RuAl(110) (clean surface), surface Ru atom (bonded to 6 Al and 4 Ru, and to C of the adsorbate; 0.1 Å above the adsorbate-free surface's top heavy atom; one of 2 alike) beside intact adsorbed CF, adsorbed at an areal density of 1.00/nm²; RPBE ΔSCF on r2SCAN+rVV10 geometries (remark: its lab check passed, but had no case like this; at best metastable, as a reacted form is lower); core-level Ru 3d5/2 binding-energy shift (relative to the substrate's own line): 0.42 eV